Simulation summary

With PET-OMAD-S+D3(BJ) (machine-learned potential), we obtain for ordered Ge$_{0.125}$Si$_{0.875}$C (P$\bar{4}$m2) a lowest zone-centre optic mode frequency (negative when imaginary) of 131.1 cm-1, a mean κ$_{lat}$ (T = 300 K) of 230.1 W/(m K), a lattice thermal conductivity κ$_{⊥}$ (normal to c) at 300 K of 275.4 W/(m K), a κ$_{ph}$ ∥ c at 300 K of 139.5 W/(m K) and a κ$_{l}$,avg (300 K, no isotope scattering) of 291.5 W/(m K).